DFT results

triclinic WTiZrSnS$_{8}$ (P$\bar{1}$) by DFT (r2SCAN) -> density 4.357 g/cm³, average nearest-neighbor distance 2.443 Å, a 6.886 Å, b-axis length 7.068 Å, lattice constant c 7.353 Å, average bond length from Sn to its 6 closest atoms 2.619 Å
orthorhombic Sr$_{2}$Bi$_{2}$S$_{7}$ (Imma) by DFT (r2SCAN) -> density 4.657 g/cm³, average nearest-neighbor distance 2.707 Å, a 10.27 Å, b-axis length 10.84 Å, lattice constant c 10.47 Å, first-shell ⟨d⟩ at the S site 2.626 Å
cubic ZrAuIn (F$\bar{4}$3m) by DFT (r2SCAN) -> density 9.884 g/cm³, average nearest-neighbor distance 2.802 Å, a 6.470 Å, average Zr-site bond length (4 nearest neighbors) 2.802 Å
orthorhombic Nb$_{3}$Mo$_{3}$Al$_{2}$ (Pmm2) by DFT (r2SCAN) -> density 7.947 g/cm³, average nearest-neighbor distance 2.587 Å, a 5.061 Å, b-axis length 5.067 Å, lattice constant c 5.056 Å, average Nb-site bond length (14 nearest neighbors) 2.943 Å
rhombohedral In$_{2}$Al$_{5}$Sb$_{7}$ (R3m) by DFT (PBEsol) -> density 4.706 g/cm³, average nearest-neighbor distance 2.689 Å, a 4.427 Å, lattice constant c 75.88 Å, average Al-site bond length (4 nearest neighbors) 2.687 Å
monoclinic Fr$_{2}$Na$_{3}$I$_{2}$Br$_{3}$ (C2/m) by DFT (r2SCAN) -> density 4.225 g/cm³, average nearest-neighbor distance 3.133 Å, a 16.65 Å, b-axis length 4.909 Å, lattice constant c 11.76 Å, cell angle beta (conventional cell) 124.5 deg
orthorhombic BaRhCoAs$_{2}$ (F222) by DFT (r2SCAN) -> density 7.305 g/cm³, average nearest-neighbor distance 2.588 Å, average bond length from Ba to its 8 closest atoms 3.396 Å
Hf2NiSn3 (R-3m) by DFT (r2SCAN) -> density 10.78 g/cm³, average nearest-neighbor distance 2.761 Å, a 5.817 Å, lattice constant c 12.18 Å, average Sn-site bond length (6 nearest neighbors) 2.817 Å
CaHgIn2F10 (P-1) by DFT (PBEsol) -> density 4.867 g/cm³, average nearest-neighbor distance 2.081 Å, a 5.414 Å, b-axis length 5.868 Å, lattice constant c 8.006 Å, average Ca-site bond length (6 nearest neighbors) 2.240 Å
trigonal In$_{6}$P$_{3}$BiSb$_{2}$ (P3m1) by DFT (r2SCAN) -> density 5.548 g/cm³, average nearest-neighbor distance 2.641 Å, a 4.421 Å, lattice constant c 21.83 Å, average Bi-site bond length (4 nearest neighbors) 2.849 Å
orthorhombic Mg$_{6}$La$_{4}$CuAg (Fmm2) by DFT (r2SCAN) -> density 4.537 g/cm³, average nearest-neighbor distance 3.068 Å, a 6.870 Å, b-axis length 10.36 Å, lattice constant c 17.95 Å, average bond length from Ag to its 11 closest atoms 3.276 Å
tetragonal K$_{3}$NaSe$_{2}$ (P$\bar{4}$m2) by hybrid DFT (HSE06) -> density 2.337 g/cm³, average nearest-neighbor distance 3.235 Å, a 5.312 Å, lattice constant c 7.507 Å, average Se-site bond length (8 nearest neighbors) 3.253 Å